PBEsol on HSE06 geometries gives N at an interstitial site paired with N at an interstitial site in monoclinic HfO2 (charge -1, spin 1/2, about Ci symmetry) a total spin population on the Hf atoms of 0.22 electrons, a total spin population on the N atoms of 0.65 electrons and a total spin population on the O atoms of 0.13 electrons.